Computed values

scandium trialuminide (space group Pm$\bar{3}$m, No. 221), randomly distributed substitutional P on Al sites, 2.9 per 100 lattice sites, or 4% of the Al sites by r²SCAN on PBEsol geometries => density of states at the Fermi level 0.32 states/(eV atom)
molybdenum phosphide (space group P$\bar{6}$m2, No. 187), free-standing (0001) slab, 3.02 nm thick,, 19 atomic layers, both faces Mo-terminated, with 5.5 F atoms/nm² adsorbed in an ordered layer on the top face by RPBE on rescaled r²SCAN geometries => density of states at the Fermi level (per atom of the conductor) 0.598 states/(eV atom)